Computed values

CGeSi$_{6}$ (space group R3m, #160), (11-20) surface, 3.7 Å thick layer
functional: r²SCAN
average nearest-neighbor distance ⟨d$_{NN}$⟩: 2.098 Å
vertical distance between the film's topmost and bottommost nuclei: 2.547 Å
shortest interatomic distance: 1.808 Å

Nb$_{2}$TaW$_{3}$ (space group P4/mmm, #123), (110) surface, 6.8 Å thick layer
functional: r²SCAN
average nearest-neighbor distance ⟨d$_{NN}$⟩: 2.761 Å
vertical distance between the film's topmost and bottommost nuclei: 4.564 Å
shortest interatomic distance: 2.737 Å

O$_{4}$VW (space group P-42$_{1}$m, #113), (001) surface, 11.1 Å thick layer
functional: r²SCAN
average nearest-neighbor distance ⟨d$_{NN}$⟩: 1.884 Å
vertical distance between the film's topmost and bottommost nuclei: 10.42 Å
shortest interatomic distance: 1.825 Å

Al$_{3}$CoNi$_{2}$Ru$_{2}$ (space group R3m, #160), (11-20) surface, 10.2 Å thick layer
functional: r²SCAN
average nearest-neighbor distance ⟨d$_{NN}$⟩: 2.476 Å
vertical distance between the film's topmost and bottommost nuclei: 8.418 Å
shortest interatomic distance: 2.415 Å

AlGa$_{2}$Rh$_{4}$Y (space group R-3m, #166), (10-10) surface, 6.2 Å thick layer
functional: r²SCAN
average nearest-neighbor distance ⟨d$_{NN}$⟩: 2.514 Å
vertical distance between the film's topmost and bottommost nuclei: 5.236 Å
shortest interatomic distance: 2.347 Å

GePt$_{5}$ (space group C2/m, #12), (110) surface, 4.5 Å thick layer
functional: r²SCAN
average nearest-neighbor distance ⟨d$_{NN}$⟩: 2.529 Å
vertical distance between the film's topmost and bottommost nuclei: 2.665 Å
shortest interatomic distance: 2.504 Å

B$_{3}$W$_{2}$ (space group Imm2, #44), (100) surface, 4.5 Å thick layer
functional: r²SCAN
average nearest-neighbor distance ⟨d$_{NN}$⟩: 1.929 Å
vertical distance between the film's topmost and bottommost nuclei: 3.057 Å
shortest interatomic distance: 1.692 Å

ordered Ga$_{0.5}$Al$_{0.5}$P (space group P2$_{1}$/m, #11), (001) surface, 6.4 Å thick layer
functional: HSE
average nearest-neighbor distance ⟨d$_{NN}$⟩: 2.289 Å
vertical distance between the film's topmost and bottommost nuclei: 7.699 Å
shortest interatomic distance: 2.287 Å